Calculated properties

## a-SiO2 with a surface OH coverage of 4.1 per nm², reaction Ru(tmm)(CO)3 → Ru(tmm)(CO)2* + CO (Ru(tmm)(CO)3 = tricarbonyl(trimethylenemethane)ruthenium) at a full inhibitor layer of benzotriazole (bound by benzotriazole + OH* → C6H4N3* + H2O; 2.1 per nm²), 1.45 nm² cell, gas at 10 Pa
transition-state theory on HSE06-D3(BJ)//r2SCAN+rVV10 results
remark: not checked against measurements; an unconfirmed saddle; one patch of a glass that a learned potential made; the slab has a lower form; with estimated vibrations
lg(k/s⁻¹) for the reaction starting from the adsorbed state, 250 °C: -9.3

## amorphous Si3N4 with 4.3 NH2 and 4.3 NH per nm², reaction MoCl5 → MoCl5* (in which the surface's Si-N bond parts), 1.16 nm² cell, gas at 10 Pa
transition-state theory on HSE06-D3(BJ)//r2SCAN+rVV10 results
remark: r2SCAN+rVV10 missed its lab check on sticking probabilities; includes a surface proton's move; its edge-sharing tetrahedra may be unusually reactive; one patch of a glass that a learned potential made; the slab has a lower form; with estimated vibrations
lg(k/s⁻¹) for the reaction starting from the adsorbed state, 250 °C: -2.0